{"formula": "BiRu4Zr3", "sg": "R-3m, No. 166", "xc": "r2SCAN+rVV10", "average volume per atom [A^3/atom]": 17}
{"formula": "Hf2O6RbY", "sg": "P21/m, No. 11", "xc": "r2SCAN+rVV10", "average volume per atom [A^3/atom]": 13}
{"formula": "AlAu2Ni2RhZn3", "sg": "I4mm, No. 107", "xc": "r2SCAN meta-GGA", "average volume per atom [A^3/atom]": 14}
{"formula": "CO32Sc7TiV7", "sg": "Fmm2, No. 42", "xc": "r2SCAN meta-GGA", "average volume per atom [A^3/atom]": 11}
{"formula": "Mo4ScZr", "sg": "F-43m, No. 216", "xc": "r2SCAN meta-GGA", "average volume per atom [A^3/atom]": 18}
{"formula": "Al17Ca46Sc3", "sg": "P1, No. 1", "xc": "r2SCAN meta-GGA", "average volume per atom [A^3/atom]": 32}
{"formula": "LiCuO2", "sg": "Pmmn", "xc": "r2SCAN+U+rVV10", "average volume per atom [A^3/atom]": 9}
{"formula": "CaGe4O9", "sg": "C2, No. 5", "xc": "r2SCAN meta-GGA", "average volume per atom [A^3/atom]": 12}
{"formula": "AsCa12Ga11N36Si12", "sg": "P1, No. 1", "xc": "r2SCAN meta-GGA", "average volume per atom [A^3/atom]": 12}
{"formula": "KCa2Ta3O10", "sg": "P-1", "xc": "r2SCAN meta-GGA", "average volume per atom [A^3/atom]": 14}
{"formula": "BaMg2N6SrTa2", "sg": "Pmmn, No. 59", "xc": "r2SCAN meta-GGA", "average volume per atom [A^3/atom]": 14}
{"formula": "AlBeCuHgTe4", "sg": "Pc, No. 7", "xc": "r2SCAN meta-GGA", "average volume per atom [A^3/atom]": 28}
{"formula": "ordered Mg0.9375Zn0.0625O", "sg": "F-43m, No. 216", "xc": "r2SCAN0", "average volume per atom [A^3/atom]": 9}
{"formula": "Ga5IrO15Si3", "sg": "P21/m, No. 11", "xc": "HSE06 hybrid DFT", "average volume per atom [A^3/atom]": 11}
{"formula": "CaNdNiTaO6", "sg": "Pc", "xc": "r2SCAN+U", "average volume per atom [A^3/atom]": 12}
{"formula": "KSe4TmZr", "sg": "P21/c, No. 14", "xc": "r2SCAN+rVV10", "average volume per atom [A^3/atom]": 26}
{"formula": "Sr7GdAg8SiO4(AsO4)7", "sg": "Cm", "xc": "r2SCAN meta-GGA", "average volume per atom [A^3/atom]": 15}
{"formula": "Cs2AgSbTe4", "sg": "Fddd", "xc": "r2SCAN+rVV10", "average volume per atom [A^3/atom]": 40}
{"formula": "Lu2PbS4", "sg": "Pnma, No. 62", "case": "spin polarization neglected", "xc": "r2SCAN+rVV10", "average volume per atom [A^3/atom]": 24}
{"formula": "In16Mo7O48Se", "sg": "Cmmm, No. 65", "xc": "r2SCANh", "average volume per atom [A^3/atom]": 12}
{"formula": "B2ONH", "sg": "Pnma", "xc": "r2SCAN+rVV10", "average volume per atom [A^3/atom]": 9}
{"formula": "GeSc2Te", "sg": "P4/nmm, No. 129", "xc": "r2SCAN meta-GGA", "average volume per atom [A^3/atom]": 24}
{"formula": "Be3Se4Zn", "sg": "Cm, No. 8", "xc": "r2SCAN+rVV10", "average volume per atom [A^3/atom]": 18}
{"formula": "CuGa3Ir", "sg": "P3m1, No. 156", "xc": "r2SCAN meta-GGA", "average volume per atom [A^3/atom]": 16}